Simulation summary

[ωB97M-V//ωB97X-D3(BJ)] gas-phase dissociative ionization e⁻ + GaEtCl2 → GaEtCl⁺ + Cl + 2 e⁻ (remark: not checked against measurements): thermochemical threshold energy at 0 K = 11.21 eV
[B2GP-PLYP-D3(BJ)//ωB97X-D3(BJ)] reaction NiOI(g) + e⁻ → NiI⁺(g) + O⁻(g) + e⁻ (remark: not checked against measurements; a ground state's spin is unsure; an electronic state is unsure): thermochemical threshold energy at 0 K = 10.23 eV
[r²SCAN-D4//ωB97X-D3(BJ)] gas-phase dissociative electron attachment e⁻ + ZnMe(Me-amd) → ZnMe + Me-amd⁻, Me-amd: N,N'-dimethylacetamidinato (remark: not checked against measurements): thermochemical threshold energy at 0 K = 1.89 eV
[ωB97M-V//ωB97X-D3(BJ)] gas-phase dissociative ionization e⁻ + TaCl4(StBu) → TaCl3(StBu) + Cl⁺ + 2 e⁻ (remark: not checked against measurements): thermochemical threshold energy at 0 K = 16.36 eV
[CCSD(T)//ωB97X-D3(BJ)] gas-phase electron-impact dissociative ionization NF2Br + e⁻ → Br⁺ + NF2 + 2e⁻ (remark: not checked against measurements): thermochemical threshold energy at 0 K = 12.69 eV
[PBE0-D3(BJ)//ωB97X-D3(BJ)] the gas-phase dissociative ionization e⁻ + FeMe2 → FeMe + CH3⁺ + 2 e⁻ (remark: not checked against measurements): thermochemical threshold energy at 0 K = 12.56 eV
[B2GP-PLYP-D3(BJ)//ωB97X-D3(BJ)] the gas-phase ion-pair formation e⁻ + Mo(OMe)4 → Mo(OMe)3⁺ + OCH3⁻ + e⁻ (remark: not checked against measurements; a ground state's spin is unsure): thermochemical threshold energy at 0 K = 8.00 eV
[ωB97M-V//ωB97X-D3(BJ)] gas-phase dissociative ionization e⁻ + Sn(tBu) → Sn⁺ + tBu + 2 e⁻ (remark: not checked against measurements): thermochemical threshold energy at 0 K = 8.79 eV
[r²SCAN-D4//ωB97X-D3(BJ)] gas-phase ion-pair formation e⁻ + InH2(OiPr) → InH2⁻ + OiPr⁺ (rearranged) + e⁻ (remark: not checked against measurements): thermochemical threshold energy at 0 K = 7.58 eV
[r²SCAN-D4//ωB97X-D3(BJ)] gas-phase dissociative electron attachment e⁻ + InMe2(SiH3) → InMe2 + SiH3⁻ (remark: not checked against measurements): thermochemical threshold energy at 0 K = 1.19 eV
[PBE0-D3(BJ)//ωB97X-D3(BJ)] gas-phase dissociative electron attachment e⁻ + V(NMe2)2 → V(NMe2)⁻ + NMe2 (remark: not checked against measurements): thermochemical threshold energy at 0 K = 2.63 eV
[r²SCAN-D4//ωB97X-D3(BJ)] gas-phase dissociative ionization e⁻ + CuCl(PMe3) → Cu(PMe3) + Cl⁺ + 2 e⁻ (remark: not checked against measurements): thermochemical threshold energy at 0 K = 18.23 eV